Calculated properties

At the PET-OMat-S (machine-learned potential) level, hexagonal lithium phosphide [P63/mmc] (+0.5% biaxial strain in the (11-20) plane) shows an energy relative to the unstrained cell of 0.231 meV/atom and a mean in-plane stress, positive in tension of 0.505 GPa.